First-principles data

DFT-PBEsol gives a (0 1 0) slab of monoclinic zinc tungstate in P2₁/c, No. 14 (d_slab = 4.7 Å) (remark: doubtful: the cells may differ in a second way, such as a distortion that only some of them made, so their differences needn't come from the stated change) a theoretical band-gap energy of 2.93 eV.
r2SCAN+rVV10 gives neutral In_Pd (site 1 of 5) in tetragonal In3 Pd12 W1 in P4/mmm, No. 123 (32-atom cell, μi = μi(pure element)) an energy of formation of 0.81 eV.
DFT-HSE06 predicts that tetragonal Be1 Hg1 S2 in I4̄2d, No. 122 has a theoretical minimum direct band gap of 2.570 eV.
HSE12s gives orthorhombic Ga3 Sc4 Si1 in Pmm2, No. 25 an electronic DOS in a window of about ±0.4 eV centered on the Fermi energy of 0.558 states/eV per atom.
PET-OMAD-S (machine-learned potential) gives monoclinic Ag2 S1 Se5 Ta2 in Cm, No. 8 an E_f of -0.56 eV per atom.
DFT (LDA) predicts that S_N in cubic Mn3 N1 Sn1 in Pm3̄m, No. 221 (1-in-7 replacement) has an electronic DOS in a window of about ±0.4 eV centered on the Fermi energy of 1.013 states/eV per atom, a spin polarisation in the vicinity of the Fermi level of -21.43 %, a total spin magnetic moment of the cell of 15.45 μ_B and a largest single-site spin moment (m_max) of 0.837 μ_B.
DFT (LDA) gives a (101̄0) slab of hexagonal Al3 Ir1 Ru2 Sc3 in P6̄2m, No. 189 (d_slab = 11.7 Å) a theoretical band-gap energy of 0.00 eV.
HISS gives tetragonal Sc4 Zr1 in I4/m, No. 87 an electronic DOS in a window of about ±0.2 eV centered on the Fermi energy of 0.909 states/eV per atom.